First-principles data

r2SCAN predicts that Al1 In1 Sn1 (P4/nmm) has a formation energy per atom of 0.15 eV/atom.
r2SCAN+U+rVV10 gives CrSnF7 (Imma) a net spin moment of 0.00 μB per atom.
r2SCAN+rVV10 predicts that ZrMoO5 (P-1) has a formation energy per atom of -2.80 eV/atom.
r2SCAN predicts that Co3Pt (Pmm2) has a maximum local magnetic moment of 2.08 Bohr magnetons, a magnetisation μ_0M of 1.46 T, an unsigned degree of spin polarisation at E_F of 60 % and an energy of the lowest non-ferromagnetic order relative to the ferromagnetic state of 101 meV per magnetic atom. In experiments on Co3Pt (phase not stated), the saturation magnetisation is 1.382 T (chemically ordered).
HSE06 predicts that Ba1 O7 Sr2 Tc2 (I4/mmm) has a theoretical band gap E_g of 2.99 eV.
r2SCAN+U gives Mn2FeAlO6 (R3) a formation energy per atom of -2.23 eV/atom.
r2SCAN+rVV10 gives NiSnTe3 (P-1) a formation energy per atom of -0.22 eV/atom.
r2SCAN predicts that As1 Cs3 F9 In1 Mn3 (I-42m) has a formation energy per atom of -2.64 eV/atom.